First-principles data

* SrMg₄Ti (P6̄m2), neutral Mg(Ti) defect, 36-atom cell: LDA DOS near E_F (about ±0.4 eV) 0.942 states/eV per atom, degree of spin polarisation around E_F -0.44 %, M_tot per cell 1.125 μ_B, largest local spin magnetic moment μ_spin 0.225 μ_B
* PdSi (palladium monosilicide) (P2₁3), Sn(Si) defect, 1 in 16: r2SCAN+rVV10 DOS near E_F (about ±0.4 eV) 0.355 states/eV per atom
* TiAl₃C₃ (P6₃/mmc), N(C) defect (3-fold site), 1 in 18: PBE DOS near E_F (about ±0.4 eV) 0.233 states/eV per atom
* TiN (titanium mononitride) (P6₃/mmc), O(N) defect, 1 in 18: PBEsol DOS near E_F (about ±0.4 eV) 0.379 states/eV per atom
* Ti₂Ta₂NbVC₆ (Amm2), neutral Vac(C) defect (site 3 of 6), 24-atom cell: r2SCAN DOS near E_F (about ±0.4 eV) 0.365 states/eV per atom
* Mg₂SnCdSe₄ (P4/mmm), Cl(Se) defect (next to 4 Cd and 2 Mg), 25% Cl: PBEsol DOS near E_F (about ±0.4 eV) 0.238 states/eV per atom
* Ti₂Ta₂C₃ (R3m): PBEsol (remark: doubtful: the average over energy may be far from the value at the Fermi level itself, and can even change the other way) DOS near E_F (about ±0.4 eV) 0.594 states/eV per atom
* Ca₃Cu₂O₄Cl₂ (I4/mmm), neutral V(O) defect, 44-atom cell: PBE DOS near E_F (about ±0.4 eV) 0.135 states/eV per atom
* TiNbH4 (R-3m), Mo substituting for Ti, 1 in 4: PBE DOS near E_F (about ±0.4 eV) 0.371 states/eV per atom
* Fe₂Ni (Immm), neutral Nᵢ defect, 27-atom cell: r2SCAN DOS near E_F (about ±0.4 eV) 0.667 states/eV per atom, degree of spin polarisation around E_F -53.35 %, M_tot per cell 54.63 μ_B, largest local spin magnetic moment μ_spin 2.876 μ_B
* NbCo2Al (P4/mmm): PBEsol DOS near E_F (about ±0.4 eV) 0.788 states/eV per atom
* In6N5P (P3m1): revPBE DOS near E_F (about ±0.4 eV) 0.066 states/eV per atom